First-principles data

1. (001) orthorhombic CrGe₂ surface in No. 62, film thickness 8.2 Å: DFT-LDA (remark: doubtful: it includes the strain energy of another functional's geometry) surface energy γ 2.21 J m⁻²
2. (010) monoclinic Pb₆Se₅Te surface in No. 12, film thickness 13.1 Å: r²SCAN surface energy γ 0.33 J m⁻²
3. (100) orthorhombic Ag₂HgSI₂ surface in No. 36, film thickness 6.8 Å: GGA-PBEsol surface energy γ 0.15 J m⁻²
4. (001) orthorhombic Sc₆Rh₅Ge surface in No. 71, film thickness 6.8 Å: GGA-PBEsol surface energy γ 1.68 J m⁻²
5. ZrTi2Ni9 in R-3m, (0001) surface, 6.2 Å film: r2SCAN+SOC surface energy γ 2.51 J m⁻²
6. (010) monoclinic Zr₂Ti₃Si₄ surface in No. 14, film thickness 6.8 Å: GGA-PBEsol surface energy γ 2.61 J m⁻²
7. (101) tetragonal V₈Pt surface in No. 139, film thickness 11.4 Å: PET-OMat-S (machine-learned potential) surface energy γ 2.58 J m⁻²
8. (112̄0) trigonal Y₂CuAl₃ surface in No. 156, film thickness 6.6 Å: r2SCAN+D3(BJ)-ATM surface energy γ 1.50 J m⁻²
9. (110) tetragonal Ba₅AuAg₄ surface in No. 123, film thickness 8.5 Å: GGA-PBEsol surface energy γ 0.50 J m⁻²
10. (001) orthorhombic RhPt₃In surface in No. 63, film thickness 7.9 Å: HSE12 (remark: doubtful: it includes the strain energy of another functional's geometry) surface energy γ 1.85 J m⁻²
11. PdTl2 in I4/mcm, (101) surface, 6.5 Å film: GGA-PBEsol surface energy γ 0.64 J m⁻²
12. (101) tetragonal CaZr₄Zn₅ surface in No. 123, film thickness 6.6 Å: HSE (remark: doubtful: it includes the strain energy of another functional's geometry) surface energy γ 1.68 J m⁻²
13. (112̄0) trigonal Ni₇Cu₂ surface in No. 162, film thickness 6.4 Å: GGA-PBEsol surface energy γ 2.52 J m⁻²
14. Bi2SSe2 in Pnma, (010) surface, 6.1 Å film: PET-MAD-S 1.6 (machine-learned potential) surface energy γ 0.40 J m⁻²
15. SrIn2P2 in R-3m, (11-20) surface, 8.2 Å film: WC (remark: doubtful: it includes the strain energy of another functional's geometry) surface energy γ 0.80 J m⁻²
16. (101̄0) trigonal Ra₂SrPo₃ surface in No. 164, film thickness 17.4 Å: GGA-PBEsol surface energy γ 0.61 J m⁻²
17. (112̄0) trigonal InGaPSb surface in No. 156, film thickness 4.2 Å: GGA-PBEsol surface energy γ 0.29 J m⁻²
18. RuNi2Cu2 in R-3m, (11-20) surface, 8.9 Å film: DFT-LDA (remark: doubtful: it includes the strain energy of another functional's geometry) surface energy γ 2.66 J m⁻²
19. Mg2Pd3As2 in C2/m, (010) surface, 9.2 Å film: GGA-PBEsol surface energy γ 1.18 J m⁻²
20. ZrCuSn in Pnma, (010) surface, 4.3 Å film: MACE-MPA-0 (machine-learned potential) surface energy γ 1.17 J m⁻²
21. W3Mo in I4/mmm, (100) surface, 4.5 Å film: PET-OMat-S (machine-learned potential) surface energy γ 2.94 J m⁻²
22. (100) tetragonal FePd₂Ni₅ surface in No. 139, film thickness 9.1 Å: HSE (remark: doubtful: it includes the strain energy of another functional's geometry) surface energy γ 1.50 J m⁻²
23. (110) C49 TiSi₂ surface in No. 63, film thickness 6.8 Å: HSE (remark: doubtful: it includes the strain energy of another functional's geometry) surface energy γ 2.11 J m⁻²
24. (110) cubic Na₂LiCoH₆ surface in No. 225, film thickness 4.9 Å: HSE surface energy γ 0.57 J m⁻²